DFT results

PET-OMAD-S (machine-learned potential) gives WC-type RuB (remark: without LO-TO splitting) a maximum zone-center phonon frequency (no LO-TO splitting) of 573 cm^-1. PBEsol gives NiRu₂ (P-62m) a softest optical mode frequency at q = 0 (negative if unstable) of 179.5 cm^-1, a 300 K lattice-scattering resistivity in the basal plane of 27.17 μΩ-cm, a phonon resistivity ρph parallel to c at T = 300 K of 19.45 μΩ-cm, an electron-phonon coupling constant λ of 0.492 and a 300 K electron mean free path of 3.274 nm. B3PW91 predicts that PdSrO₃ (C2/m) has a computed minimum vertical band gap of 3.646 eV. evGW0@PBEsol gives Al₂CdTe₄ (P-42m) a computed minimum vertical band gap of 2.433 eV. LDA gives Be₂SrPAs (I4mm) (remark: doubtful) an average electron effective mass of 0.62 m_e. HSE06 predicts that BaRbAs (P6₃/mmc) (with the lattice vectors of KBaAs) has an avg. NN distance rNN of 3.385 Å and a mean distance d_avg of the 14 nearest atoms from the Rb site of 3.720 Å. PBEsol gives Zn₃PdRh₂ (P4/mmm) a density of states N(E) averaged over approximately EF ± 0.2 eV of 0.419 states/eV per atom, a modulus of rigidity (Hill average) of 77.61 GPa, a Young's modulus (Voigt–Reuss–Hill average) of 204.8 GPa, an elastic tensor component C11 of 250.2 GPa, an elastic tensor component C12 of 160.0 GPa and an elastic tensor component C13 of 156.1 GPa. PBEsol+SOC predicts that TaO (R-3m) has a computed bandgap energy of 0.00 eV. SevenNet-0 (machine-learned potential) predicts that inverse Heusler CoTi₂Ge has a volume of 14.2 Å^3/atom. r2SCAN predicts that Ga5P4Bi (R3m) has a density of states N(E) averaged over approximately EF ± 0.2 eV of 0.094 states/eV per atom. r2SCAN predicts that NiCoAg₁₀ (I4/mmm) has a softest optical mode frequency at q = 0 (negative if unstable) of 58.96 cm^-1. PBEsol gives AlLiS₂ (I-42d) a static dielectric constant ε0 of 6.9.